Calculated properties

When a neutral Sb vacancy in Au7AgGa2Sb2 (space group I4/mmm) (24-atom cell, from the pure elements) is calculated with OFR2 (remark: doubtful: it includes the strain energy of another functional's geometry), the E_form is 0.8 eV.
We ran hybrid DFT (HSE06) on a neutral Se vacancy in Fr2ZnSe2 (space group Ibam) (30-atom cell, from the pure elements) (remark: doubtful: it includes the strain energy of another functional's geometry) and found that its E_form is 3.6 eV.
When the neutral point defect V(N) (next to 2 Hf and 4 Zr) in ordered Hf0.5Zr1.5N (space group #164) (relative to the pure elements, supercell of 36 atoms) is calculated with DFT (r2SCAN), the E_form is 4.1 eV.
We ran hybrid DFT (HSE06) on a neutral Te-on-Si antisite in Mn3Si2Te6 (space group P-31c) (44-atom cell, from the pure elements) (remark: not the ground state; doubtful: it includes the strain energy of another functional's geometry) and found that its E_form is 1.7 eV.
We ran rVV10 on the neutral point defect Li(i) in InHS (space group #2) (relative to the pure elements, supercell of 24 atoms) and found that its E_form is -0.9 eV.
We ran hybrid DFT (HSE06) on the neutral point defect V(Nb) in Ti2NbSi3C6 (space group #156) (relative to the pure elements, supercell of 48 atoms) (remark: doubtful: it includes the strain energy of another functional's geometry) and found that its E_form is 4.1 eV.
We ran DFT (r2SCAN) on the neutral point defect V(Mn) in Pd6MnHf (space group #123) (relative to the pure elements, supercell of 32 atoms) and found that its E_form is 2.7 eV.
When the neutral point defect W(Ta) (12-fold site) in W5NbTa2 (space group #25) (relative to the pure elements, supercell of 32 atoms) is calculated with hybrid DFT (HSE06) (remark: doubtful: it includes the strain energy of another functional's geometry), the E_form is 0.0 eV.
When a neutral Pt-on-Rh antisite in V2RhPt (space group Cmmm) (32-atom cell, from the pure elements) is calculated with hybrid DFT (HSE06) (remark: doubtful: it includes the strain energy of another functional's geometry), the E_form is -0.5 eV.
We ran SevenNet-0 (machine-learned potential) on the neutral point defect V(In) (site 1 of 2) in Al3GaIn2N6 (space group #146) (relative to the pure elements, supercell of 48 atoms) and found that its E_form is 5.3 eV.
When the neutral point defect V(Zn) (next to 6 Ga and 4 Zn) in Ga7Zn5La (space group #5) (relative to the pure elements, supercell of 26 atoms) is calculated with DFT (r2SCAN), the E_form is -0.1 eV.
When a neutral Fe vacancy in Ta6VFe (space group I4/mmm) (32-atom cell, from the pure elements) is calculated with DFT-PBEsol, the E_form is 3.3 eV.
When the neutral point defect V(Ge) in La8Ge3AsTe4 (space group #166) (relative to the pure elements, supercell of 32 atoms) is calculated with hybrid DFT (HSE06) (remark: doubtful: it includes the strain energy of another functional's geometry), the E_form is 2.8 eV.
We ran PET-OMAD-S (machine-learned potential) on the neutral point defect V(Ge) (site 1 of 4) in SnGe4S2Te3 (space group #8) (relative to the pure elements, supercell of 30 atoms) and found that its E_form is 0.1 eV.
We ran MS1 on a neutral Zn vacancy (next to 2 Ni and 8 Zn) in YNiZn11 (space group P-1) (26-atom cell, from the pure elements) (remark: doubtful: it includes the strain energy of another functional's geometry) and found that its E_form is 1.3 eV.
When the neutral point defect V(In) in InY2La (space group #119) (relative to the pure elements, supercell of 36 atoms) is calculated with DFT (r2SCAN), the E_form is 3.2 eV.
When a neutral Xe interstitial in Sc2ZrO (space group Cmmm) (36-atom cell, from the pure elements) is calculated with r²SCAN+rVV10, the E_form is 7.4 eV.
When a neutral N interstitial in Li2IrSi3 (space group P63/mmc) (36-atom cell, from the pure elements) is calculated with DFT (LDA) (remark: doubtful: it includes the strain energy of another functional's geometry), the E_form is -0.6 eV.
When the neutral point defect V(N) (next to 5 Nb and 1 Ti) in Nb3Ti3C2N4 (space group #6) (relative to the pure elements, supercell of 24 atoms) is calculated with BEEF-vdW (remark: doubtful: it includes the strain energy of another functional's geometry), the E_form is 1.5 eV.
When the neutral point defect V(Ag) in AgYS2 (space group #62) (relative to the pure elements, supercell of 32 atoms) is calculated with PET-OMAD-S (machine-learned potential), the E_form is 0.3 eV.
We ran DFT-PBEsol on the neutral point defect V(Se) (next to 1 Mg and 3 Zn) in Zn4Mg2S3Se3 (space group #8) (relative to the pure elements, supercell of 48 atoms) and found that its E_form is 3.4 eV.
When the neutral point defect V(Zn) in zinc gallate (space group #74) (relative to the pure elements, supercell of 28 atoms) is calculated with r²SCAN+rVV10, the E_form is 6.1 eV.
We ran DFT (LDA) on the neutral point defect V(Lu) in LuKO2 (space group #166) (relative to the pure elements, supercell of 28 atoms) (remark: doubtful: it includes the strain energy of another functional's geometry) and found that its E_form is 12.8 eV.
When the neutral point defect H(i) in PdLi2Br6 (space group #162) (relative to the pure elements, supercell of 27 atoms) is calculated with PET-OMat-S+D3(BJ) (machine-learned potential), the E_form is 0.1 eV.
We ran DFT-PBEsol on the neutral point defect V(Sc) in PbScBa2O6 (space group #225) (relative to the pure elements, supercell of 40 atoms) and found that its E_form is 13.9 eV.
We ran DFT (LDA) on a neutral Rb vacancy in RbPt2Se3 (space group R-3m) (24-atom cell, from the pure elements) (remark: doubtful: it includes the strain energy of another functional's geometry) and found that its E_form is 3.1 eV.
When the neutral point defect V(Ga) (site 2 of 2) in Ga3Cu11 (space group #6) (Ga-rich environment, 28 atoms per supercell) is calculated with BEEF-vdW (remark: doubtful: it includes the strain energy of another functional's geometry), the E_form is 1.2 eV.
We ran SCAN+rVV10 on the neutral point defect N(i) in V2Ti5HfN4 (space group #6) (relative to the pure elements, supercell of 36 atoms) (remark: doubtful: it includes the strain energy of another functional's geometry) and found that its E_form is -3.0 eV.
We ran PET-OMAD-S (machine-learned potential) on the neutral point defect V(Ti) (site 2 of 2) in NbTa3Ti4C8 (space group #2) (relative to the pure elements, supercell of 32 atoms) and found that its E_form is 7.0 eV.
We ran r²SCAN+D3(BJ) on the neutral point defect Se(i) in SnHf2S4Se2 (space group #8) (relative to the pure elements, supercell of 27 atoms) and found that its E_form is 1.6 eV.
When the neutral point defect Ni(Sn) (next to 7 Ni) in Sn8Ni7 (space group #10) (Ni-rich environment, 30 atoms per supercell) is calculated with DFT-PBEsol, the E_form is 1.2 eV.
We ran PET-OMat-S (machine-learned potential) on the neutral point defect Sb(Nb) (11-fold site) in Nb5Ge2Sb (space group #140) (relative to the pure elements, supercell of 32 atoms) and found that its E_form is 2.4 eV.